According to GGA-PBEsol, Mg2 Ni1 O3 (space group P-3m1, No. 164) has a largest local spin magnetic moment μ_spin of 1.525 Bohr magnetons.

According to rVV10, copper molybdate (CuMoO4) (space group C2/c, No. 15) has a mass density of 5.097 g/cm3, an average nearest-neighbour interatomic distance of 1.848 Å, an a-axis lattice constant of 6.561 Å, a cell parameter along the b axis of 12.67 Å, a unit-cell parameter c of 4.770 Å and a cell angle beta (conventional cell) of 132.7 °.

At the GGA-PBEsol level, Co7 Ir1 (space group P4/mmm, No. 123) shows an average volume per atom of 11.1 Å^3/atom.

According to PET-OMat-S (machine-learned potential), Ag3 Ba2 Ga4 Pd1 (space group P-4m2, No. 115) has an average volume per atom of 23.7 Å^3/atom.